rhombohedral BaTiO3 [R3m], In on Ti's site; HSE06 hybrid DFT; distance from the In atom to its nearest neighbour, O (charge +1): 2.11 Å; displacement of the In atom from the lattice site (charge +1): 0.17 Å; distance from the In atom to its nearest neighbour, O (charge -1): 2.12 Å; displacement of the In atom from the lattice site (charge -1): 0.18 Å